Simulation summary

crystal	case	theory	remark	result
ferroelectric orthorhombic hafnium(IV) oxide	scandium atom occupying a hafnium lattice site next to a tantalum atom occupying a hafnium lattice site, charge +1, spin 1/2, about C1 symmetry, nucleus: Hf with 7 O at 2.03 to 2.26 Å, 2.24 Å from the atom with the most spin	DD-PBE0 on HSE06 geometries	the electron may be partly the host's own; the isotropic part lacks core polarization	Hf-177 isotropic HFCC -14.4 MHz; ¹⁷⁷Hf anisotropic hyperfine parameter b (A∥ = a + 2b) 0.27 MHz
β-Si3N4(0001) with 6.0 NH2 and 6.0 NH per nm² after 6.0 NH2 per nm² were exchanged for Cl	one impact of a neutral 50 eV Ar atom, incidence: normal, impact parameters: 0.08 Å (H, 0.7 Å above origin) and 0.49 Å (N, 0.1 Å below origin), slab temperature: 0 K, depth origin: topmost host atom, positive downward	r2SCAN molecular dynamics	one trajectory, not a mean	instantaneous penetration depth of the projectile at 0.8 fs -4.60 angstrom; instantaneous penetration depth of the projectile at 5 fs -3.95 angstrom; instantaneous penetration depth of the projectile at 9.2 fs -3.30 angstrom; instantaneous penetration depth of the projectile at 13.4 fs -2.66 angstrom; instantaneous penetration depth of the projectile at 17.6 fs -2.02 angstrom; instantaneous penetration depth of the projectile at 22.1 fs -1.40 angstrom
dissociation of adsorbed N2H4 into NH2NH* and H* on Ru(10-15) carrying 0.6 p-cymene per nm²	1.69 nm² cell, cymene: p-cymene	RPBE//rev-vdW-DF2	the search may have missed a lower arrangement of the layer	forward activation barrier from the adsorbed reactant 0.73 eV; reverse activation energy relative to the separately adsorbed products 0.93 eV
cubic SrTiO3 (Pm-3m) with Mo on 6.25% of the Ti sites (1.0×10²¹ cm⁻³)	periodic array of neutral dopants, at the undoped r2SCAN lattice, site symmetry m-3m, no spin-orbit coupling	LAK on r2SCAN geometries	not checked against measurements; another form is close in energy, and other methods may prefer it; its carriers are neither clearly free nor bound; the conduction band edge is ill-defined	doping-induced shift of the lowest majority-spin CBM sublevel -0.583 eV; spectral weight of the lowest sublevel of the split conduction band edge (majority spin) 44 %; majority-spin energy shift due to doping of the second-lowest-lying level of the split conduction band bottom 0.097 eV; w2 of the split conduction band minimum (majority spin) 45 %; doping-induced shift of the third-lowest level into which the conduction band edge splits, majority spin 0.725 eV; third-lowest split CB-edge level spectral weight, majority spin 10 %